First-principles data

* H interstitial in amorphous In-Sn-O (In:Sn = 1:1), average over sites: DD-PBE0 (remark: a learned potential made the glass; leaves out levels buried in the valence band, so may be too shallow) filled H KS level vs. CBM, -1 charge state -2.38 eV
* Si(110) with an on-top H monolayer (one per top Si) plus an additional 4.8 HF per nm², recoil ejection of F from the surface, T = 0 K, cell area A = 1.25 nm², outward recoil ⊥ surface, outermost F bound to 1 surface Si: PBEsol on r²SCAN geometries (remark: the same calculation in r2SCAN missed its lab check on differences between elements' cohesive energies) energy to remove a neutral F atom to infinity without relaxation 7.00 eV
* one H atom filling a monovacancy 4.5 Å beneath the Pd(111) surface, H off-centre in the vacancy, vacancy formation energy included: RPBE on rescaled rev-vdW-DF2 geometries (remark: the same calculation in rev-vdW-DF2 missed its lab check on pure metals) E_f(H_Pd) with μ_H = ½ E(H2, g) and μ_Pd from bulk Pd 0.88 eV
* reaction Rh(acac)3* → Rh(acac)2* + acac* on Rh(111) precovered with 3.2 C2H5 per nm², 1.57 nm² cell, acac: acetylacetonate: harmonic transition-state theory on RPBE//rev-vdW-DF2 (remark: DFT didn't follow the whole path; may be too fast, as any rise to the separated fragments isn't counted; the reactant is unbound in this method, so this means little) log10 of the rate constant of the forward reaction in s⁻¹ at 200 °C -2.4, log10 of the rate constant of the forward reaction in s⁻¹ at 300 °C 0.4, log10 of the rate constant of the forward reaction in s⁻¹ at 400 °C 2.4
* fourth transition state in the aqueous oxidation of the Ge-Si bond of Ge(OH)3-SiH3 (a cluster model of SiGe) by H2O2 with HCl, 3 further explicit waters, etchant at 1 mol/L, its parts already together, multistep oxidation; at this point: Ge-O forms, O-O breaks and 2 H transfers: ωB97M-V/SMD//B3LYP-D4 net atomic charge of the germanium centre from intrinsic atomic orbitals 1.02 e, charge of the departing Si atom in the intrinsic atomic orbital basis 1.02 e, Ge-O WBO (bond being formed) 0.36
* H2O2 on clean monoclinic HfO2(001), coverage 0.95 per nm², reacted: split into O2H (on Hf) and H (on O), 1 O-H bond opened: RPBE-D3//r²SCAN+rVV10 (remark: the surface is metastable, as it has a lower form; other products may be lower) adsorption energy of the reacted state relative to the gas-phase molecule (negative if exothermic) -2.45 eV
* a 6-atom Re cluster on a free monolayer of MoS2, with one top S in 16 missing, unreacted with the surface: HSE06+D3(BJ)//r²SCAN+rVV10 (remark: the same calculation in r2SCAN+rVV10 missed its lab check; the flat form isn't level) heaped or upright minus flat-lying energy difference -1.11 eV
* (0001)-oriented β-Si3N4 with surface concentrations of 6.0 × 10¹⁴ NH2/cm² and 6.0 × 10¹⁴ NH/cm², N atom (in C2CoNO3; bonded to O and Co) of the adsorbed product of the step Co(CO)3(NO) → Co(CO)2(NO)* + CO, θ = 0.67 nm⁻²: r²SCAN ΔSCF on r²SCAN+rVV10 geometries (remark: not checked against measurements; the product may have lower forms) initial-state contribution to the N 1s core-level shift relative to N bonded to O and Co in gaseous Co(CO)3(NO) -2.17 eV
* initially bare amorphous InGaZnO4, then modified (added HCl: 12.0 per nm²), recoil ejection of Ga(OH2) from the surface, kick along the outward normal to the group Ga(OH2) as a whole, which has 4 Ga-O bonds to the surface and whose Ga lies 6.90 Å below the highest atom, 1.16 nm² cell at 0 K, one trajectory after a recoil of 20.41 eV, the departing fragment being the kicked atoms with any ligands that hung on them, less any that have broken away: r²SCAN molecular dynamics (remark: may be off, as the trajectory didn't conserve energy well; a learned potential made the glass) backward pull on the departing fragment at 78.57 fs 3.66 eV/Å, backward pull on the departing fragment at 95.56 fs 6.01 eV/Å, backward pull on the departing fragment at 122.76 fs -1.54 eV/Å, backward pull on the departing fragment at 147.21 fs -5.27 eV/Å, backward pull on the departing fragment at 165.12 fs 0.85 eV/Å, backward pull on the departing fragment at 180.3 fs -2.84 eV/Å
* step Hf(N(CH3)2)3(NH3)* -> Hf(N(CH3)2)3* + NH3* on the Hf/N-terminated HfN(100) slab: r²SCAN+rVV10//rev-vdW-DF2 (remark: this method puts whole depositions too far uphill) energy of reaction with all species adsorbed separately -0.58 eV
* HF-modified GaN(0001) (7.6 HF adsorbed per nm², top Ga initially 75% OH-capped and 25% H2O-capped), 1.05 nm² supercell: r²SCAN+rVV10 (remark: a rebuilt layer, which a real surface needn't reach; the polar slab has an unscreened field; the starting surface has a lower form) mean Bader charge of lifted surface N bonded to 2 H from the added atoms, before modification -1.66 e, ⟨q_Bader⟩ after modification, lifted surface N bonded to 2 added H -1.19 e, ⟨d(N–Ga)⟩ before modification (unbroken back bonds, lifted surface N bound to 2 added H) 1.945 Å, average length of the remaining back bonds to Ga on the modified surface, for lifted surface N binding 2 added H 2.009 Å
* Ca-doped m-Hf0.25Zr0.75O2 (P21/c), 3.12 cat% Ca, with 1.56% compensating O vacancies, zero pressure, one Zr24Hf7CaO63 SQS: HSE06 on r²SCAN+rVV10 geometries (remark: not checked against measurements) theoretical band-gap energy (counting any defect levels) 5.2 eV
* amorphous Ga-Zn mixed oxide with a molar Ga-to-Zn ratio of 1:1, O atom (bonded to 2 Ga and 1 Zn; 2.88 Å from the defect) at an O vacancy holding one H (charge +1; as H on metal; the missing O was bonded to 1 Ga and 2 Zn; nearest metals Zn at 1.7 Å, Zn at 2.0 Å, Ga at 2.9 Å, Ga at 3.0 Å and Ga at 3.4 Å): HSE06 on r²SCAN geometries (remark: such values missed their lab check; a learned potential made the glass) C_Q(¹⁷O) -5.01 MHz
* Al–As bond cleavage in Al(OH)2(H2O)-AsH2 (a cluster model of AlAs) by HCl in aqueous solution, 3 extra explicit H2O, [preassociated etchant] = 1 M, direct route, no adduct: ωB97M-V/SMD//B3LYP-D4 (remark: this method missed its lab check; the metal has fewer neighbors than in many solids, so may react far more easily than its film; the metal may hold too few waters; ωB97M-V's barriers on metals are below measured ones) gas-phase electronic energy component of the Gibbs free energy of activation at 25 °C 148.0 kJ/mol, solvation contribution to the Gibbs free energy of activation (implicit solvent, 25 °C) -88.8 kJ/mol, ZPE part of the Gibbs barrier (25 °C) -12.1 kJ/mol, thermal enthalpy contribution to ΔG‡ at 25 °C -2.7 kJ/mol, entropy term (-TΔS) of the free energy barrier at 25 °C 6.3 kJ/mol
* gaseous MnCp(CO)2(NCMe)⁺, doublet, cation of: (acetonitrile)dicarbonyl(cyclopentadienyl)manganese: ωB97M-V//ωB97X-D3(BJ) electronic energy of the sextet relative to the doublet 0.48 eV
* adsorbed Zn(C2H5)2 on Mo(110) with preadsorbed N(CH3)2 at 3.6 per nm², supercell area of 1.12 nm²: rev-vdW-DF2 (remark: this method missed its lab check on clean surfaces; the layer rearranges into a higher form than its reference, and a lower one may exist; an adsorbed state may be short-lived) adsorbate binding energy (negative = attractive) -0.48 eV
* InGaZnO4 (space group R3m) with 6.25% Sc substitution on the Zn sublattice (7.7×10²⁰ cm⁻³), crystalline, Ga and Zn in distinct layers, ordered neutral dopants, lattice constants fixed at pristine r2SCAN values, SOC neglected: TASK on r²SCAN geometries (remark: not checked against measurements) impurity potential seen by electrons 1.09 eV from EC at a crystal momentum transfer of 0.60 Å⁻¹ (rms matrix element × V_cell) 16 eV Å³
* SiCl2(ads) → SiCl(ads) + Cl(ads) over Cl-precovered (3.5 per nm²) Ni/Si-terminated NiSi(111), supercell area of 1.16 nm²: RPBE//rev-vdW-DF2 (remark: the saddle has no imaginary mode on a rigid slab; the surface itself rearranges; any barrier to entering the layer is left out) transition-state level on the energy profile, with the gas-phase reactant as zero -0.59 eV
* aqueous Sn-O scission with H2O2 as the etching species (no O-O cleavage, SnF3-OSn(OH)3 cluster for SnO2), with 3 extra explicit water molecules and 1 M etchant, route where the new group first attaches to the metal: LC-ωPBE-D3(BJ)/SMD//B3LYP-D4 (remark: this method missed its lab check; includes the metal's uptake of water; the metal may hold too few waters; forms with a further bridge, which can be much lower, were left out) free energy of the product complex with respect to the isolated reactants at 25 °C -117.0 kJ/mol
* HfSiO4 [I4_1/amd], Mn substituting for Hf (Mn_Hf), charge -1, spin 2, about C2v symmetry, nucleus: Si with 4 O at 1.63 to 1.64 Å, 3.62 Å from the atom with the most spin, mean of 2 alike: PBEsol on HSE06 geometries Voronoi atomic spin population ρ 0.005 electrons
* reaction Ni(Me-amd)2* → Ni(CH3NC(CH3)NCH2)(Me-amd)* + H* on Al/Ni-terminated NiAl(110) precovered with 7.3 CH3 per nm², 1.64 nm² cell, Me-amd: N,N'-dimethylacetamidinate: RPBE//rev-vdW-DF2 (remark: the surface itself rearranges; a bond is so stretched that an adsorbate may be little more than its pieces; the layer rearranges into a higher form than its reference, and a lower one may exist; the barrier may be far too high, as the path may not begin at the reactant's lowest pose; the reactant is unbound in this method, so this means little) activation energy from the adsorbed reactant 1.89 eV
* F transfer to the surface (RuF5* → RuF4* + F*) on the Al-terminated RuAl(100) slab with a preadsorbed Ru layer of 22.3 atoms nm⁻², supercell area of 1.07 nm²: RPBE//rev-vdW-DF2 (remark: the layer has a lower arrangement that the search missed; counts from the reactant's rearranged layer; the layer is metastable; further bonds break past the saddle) transition-state level on the energy profile, with the gas-phase reactant as zero -3.31 eV, ΔΔE_TS (covered − clean, each vs. gas phase) 3.90 eV
* gas-phase ion-pair formation e⁻ + ScEt2(OH) → ScEt2⁺ (rearranged) + OH⁻ + e⁻: ωB97M-V//ωB97X-D3(BJ) (remark: not checked against measurements) thermodynamic threshold energy at 0 K 9.23 eV
* hydrogen-free a-SiOC containing 9 at.% carbon (Si42C10O64 cell), reaction Si-C + HCl → Si-Cl + H-C of one molecule with one Si-C bond, at one 1.88 Å bond picked for a low product, with the attacked Si bonded to 3 O and 1 C, and the leaving C to 4 Si at angles of 108°, 110° and 128° to the bond, at the transition state: r²SCAN+rVV10 (remark: the glass is a bond-switching model; other bonds change too; the highest of 2 saddles) imaginary frequency ωi of the unstable mode in an otherwise rigid glass 1060 cm⁻¹, r(Si_attacked–C_leaving) 1.99 Å, distance between the attacked Si and the Cl of the molecule 2.74 Å, distance between the attacking molecule's chlorine and the transferring hydrogen 1.68 Å, distance between the leaving C and the transferred H 1.47 Å
* Gd-substituted polar orthorhombic HfO2 with Gd on 12.5% of cation sites and 3.12% of the O sites vacant to compensate it, biaxially strained (+2%) (001) film, single Hf28Gd4O62 SQS, coherent polarization reversal, O-crossing path through Pbcm (cation planes traversed): r²SCAN+rVV10 mean displacement of the anion sublattice relative to the cation sublattice 0.763 Å, Z* of an anion averaged over its travel -2.07 e
* uncovered (110) surface of TiO2 with the rutile structure, ordered monolayer of the sulfonic acid C8H18O3S (R-SO3H → RSO3* + H*, R = octyl, H* on a surface anion): rev-vdW-DF2 (remark: not checked against measurements; sensitive to the slab's thickness; a small difference, which magnifies errors; at one density or more, not every molecule is bonded to the surface; at one density or more, protons moved, so the layer isn't quite the equation's product) differential reaction energy per molecule from 3.49 to 5.23 molecules/nm² (negative = favorable) -1.3 eV
* monoclinic ZrO2 [P2_1/c], Sc–vacancy defect pair (Sc_Zr–V_O), charge +2, spin 1/2, on the O site with 3 Zr at a mean 2.09 Å, about C1 symmetry, nucleus: Zr with 7 O at 2.05 to 2.36 Å, 2.36 Å from the atom with the most spin: DD-PBE0 on HSE06 geometries (remark: the isotropic part is numerically unsure by about 3 MHz; the isotropic part lacks core polarization) ⁹¹Zr isotropic hyperfine coupling constant 7.81 MHz
* the reaction ZrF4* + AlH2* → AlH2F* + ZrF3* on Al-terminated D023-ZrAl3(110): rev-vdW-DF2 Zr-F bond length in the transition state (breaking bond) 2.77 Å, F-Al bond length in the transition state (forming bond) 2.17 Å, modulus of the imaginary harmonic frequency of the transition structure on a rigid slab 157 cm⁻¹, transition-state net Bader charge of the adsorbate -1.83 e, zero-point energy contribution to the forward activation barrier -0.01 eV
* alpha-Al2O3 [R-3c], Tc substituting for Al (Tc_Al), charge +2, spin 1, about C1 symmetry, nucleus: O with 3 Al at 1.91 to 2.07 Å and 1 Tc at 1.99 Å, 1.99 Å from the atom with the most spin: HSE06 ¹⁷O principal hyperfine coupling constant (smallest in magnitude) 1.47 MHz, ¹⁷O principal hyperfine coupling constant (middle by magnitude) 2.43 MHz, ¹⁷O principal hyperfine coupling constant (largest in magnitude) -8.42 MHz, core contribution to the ¹⁷O Fermi contact term 1.67 MHz
* CuAu-type GaInAs2, Ag substituting for Ga (Ag_Ga), μ_tot(q = 0) = 0 μB, μ_tot(q = -1) = 1 μB: HISS (remark: the spin is unsure) ΔQ in the one-dimensional configuration coordinate diagram (0/-1) 1.82 amu^½ Å, largest atomic displacement between the 0 and -1 charge states 0.06 Å
* surface reaction SiH3N(CH3)2* → SiH2N(CH3)2* + H* over PtSi(011), Si-terminated, axes b < a < c, with a preadsorbed Si density of 15.8 per nm², supercell area of 1.58 nm²: optB88-vdW//rev-vdW-DF2 (remark: the same calculation in rev-vdW-DF2 missed its lab check on clean surfaces' barriers; the surface itself rearranges; the search may have missed a lower arrangement of the layer; it binds differently on the clean surface) ΔΔE_TS (covered − clean, each vs. gas phase) 0.61 eV
* amorphous phase of GeSe2, one triplet O2 molecule, deepest energy well in a single cell, centered 3.42 Å from the closest atom of the undisturbed matrix, with a closest contact of 3.30 Å between O and Se: rev-vdW-DF2 on r²SCAN+rVV10 geometries (remark: not checked against measurements; a learned potential made the glass; the search can miss sites where the gas takes an electron or reacts) dissolution energy (referenced to the free gas, negative if favorable) -0.26 eV